Simulation summary

DFT (r2SCAN) gives an extra Ar atom in amorphous Ti35Al15N50 (mean over cells) (remark: not checked against measurements; a cell of the glass isn't fully settled; the settled glass's own saddles weren't calculated, which makes the barrier unsure; an unconverged hop may be higher; a learned potential made the glass) a zero-point correction to the activation energy of permeation (from Ar gas) of 0.04 eV.
DFT (r2SCAN) predicts that an added chlorine atom in amorphous W$_4$N (average over simulation cells) (remark: not checked against measurements; an unconverged hop may be higher; a learned potential made the glass) has a quantum zero-point correction to the permeation activation energy from molecular Cl$_2$ gas of 0.03 eV.
DFT (r2SCAN) predicts that an added fluorine atom in amorphous Ta$_{50}$C$_{25}$N$_{25}$ (average over simulation cells) (remark: not checked against measurements; an unconverged hop may be higher; a learned potential made the glass) has a quantum zero-point correction to the permeation activation energy from molecular F$_2$ gas of 0.03 eV.
DFT (r2SCAN) gives an added argon atom in amorphous TiN (average over simulation cells) (remark: not checked against measurements; leaves out a cell with no converged saddle; a learned potential made the glass) a zero-point correction to the activation energy of permeation (from Ar gas) of 0.04 eV.